Simulation summary

Within r2SCAN, CdMg$_{30}$O$_{32}$Zn (100) (P4/mmm, tetragonal) (outermost layer Mg$_{6}$CdZnO$_{8}$, subsurface Mg$_{8}$O$_{8}$, from the bulk band edges) is found to have an electron affinity χ of 0.33 eV.
Within r2SCAN with HSE06 band edges, a N vacancy defect in ordered CaGe$_{0.5}$Si$_{0.5}$N$_{2}$ (I$\bar{4}$, tetragonal) (at the chemical potentials of the host's decomposition phases) (remark: further charges may be stable) is found to have an E$_{f}$(q = +3, E$_{F}$ = E$_{VBM}$) of -1.93 eV, an E$_{f}$(q = +2, E$_{F}$ = E$_{VBM}$) of -1.16 eV, an E$_{f}$(q = +1, E$_{F}$ = E$_{VBM}$) of -0.17 eV, an E$_{f}$(q = 0, E$_{F}$ = E$_{VBM}$) of 2.97 eV and an E$_{f}$(q = -1, E$_{F}$ = E$_{VBM}$) of 6.28 eV.